ωB97M-V/SMD//B3LYP-D4 with no outer waters predicts that aqueous [Bi(H2PO4)(OH)(H2O)4]⁺ (pentagonal pyramidal, singlet, ligand bound by 1 phosphoryl O, protonated at phosphoryl O ×2; ligand, in any protonation state: phosphate) has a Wiberg bond order from Bi to the ligand's phosphoryl O of 0.37, a Wiberg bond order from Bi to hydroxide of 0.66, a lowest Wiberg bond order from Bi to water of 0.18 and a highest Wiberg bond order from Bi to water of 0.25.